TaNbSi₃C₅ [P3m1] was studied in DFT (r2SCAN), where its average DOS within approximately ±0.4 eV of the Fermi level equals 0.307 states/eV per atom.
V substituting for Ta (site 2 of 3) in Ta5Nb2C7 [R-3m] (6.67% V) was studied in TM, where its average DOS within approximately ±0.4 eV of the Fermi level equals 0.346 states/eV per atom.
Within hybrid DFT (HSE06), BaAuIn2Si [I4mm] is found to have an average DOS within approximately ±0.4 eV of the Fermi level of 0.294 states/eV per atom.
A Sn substitutional on Bi in MgCu₄Bi [F4̄3m] (with 25% tin) was studied in PBEsol+D3(BJ), where its average DOS within approximately ±0.4 eV of the Fermi level equals 0.298 states/eV per atom.
A Cd substitutional on Ga in ScCu₉Ga₂ [C2/m] (1/6 substitution) was studied in DFT (r2SCAN), where its average DOS within approximately ±0.4 eV of the Fermi level equals 0.442 states/eV per atom.
Zn substituting for Si in FeAl3Si2 [Pbcn] (1 in 8) was studied in HLE17 (remark: doubtful: the average over energy may be far from the value at the Fermi level itself, and can even change the other way), where its average DOS within approximately ±0.4 eV of the Fermi level equals 0.289 states/eV per atom.
Within hybrid DFT (HSE06), a C substitutional on Se (site 1 of 2) in Pd₃CuSe₆ [R3] (1/24 substitution) is found to have an average DOS within approximately ±0.4 eV of the Fermi level of 0.329 states/eV per atom.
Within DFT (PBEsol), a Pb substitutional on Si (4-fold site) in CaNiSi₂ [C2/c] (1/16 substitution) is found to have an average DOS within approximately ±0.4 eV of the Fermi level of 0.417 states/eV per atom.
Within DFT (r2SCAN), a neutral O interstitial in Pt₈Au [I4/mmm] (periodic cell with 27 atoms) is found to have an average DOS within approximately ±0.4 eV of the Fermi level of 1.269 states/eV per atom.
A neutral F vacancy in K₂AgCuF₆ [I4/mmm] (periodic cell with 30 atoms) was studied in DFT (PBEsol), where its average DOS within approximately ±0.4 eV of the Fermi level equals 0.310 states/eV per atom.
Within DFT (LDA), Ca₅Au₄In [P4/mmm] is found to have an average DOS within approximately ±0.4 eV of the Fermi level of 0.569 states/eV per atom.
Within r2SCAN+rVV10, Nb₈FeS₉ [R3m] (closely spaced impurity pair) is found to have an average DOS within approximately ±0.4 eV of the Fermi level of 0.556 states/eV per atom, a degree of spin polarisation around E_F of -12.61 %, a net magnetic moment of the simulation cell (spin only) of 5.49 Bohr magnetons and a largest single-site spin moment (m_max) of 3.152 Bohr magnetons.
Zn substituting for Al (site 2 of 5) in In3Al5N6P2 [P3m1] (1 in 15) was studied in mBEEF, where its average DOS within approximately ±0.4 eV of the Fermi level equals 0.067 states/eV per atom.
Hf₂TaNbGe₂ [Immm] was studied in DFT (PBEsol), where its average DOS within approximately ±0.4 eV of the Fermi level equals 0.472 states/eV per atom.
Within r2SCAN+rVV10, CaCo₂SiP [I4mm] is found to have an average DOS within approximately ±0.4 eV of the Fermi level of 0.548 states/eV per atom.
Within SOGGA11, BaPt3Ni2 [P6/mmm] is found to have an average DOS within approximately ±0.4 eV of the Fermi level of 1.183 states/eV per atom.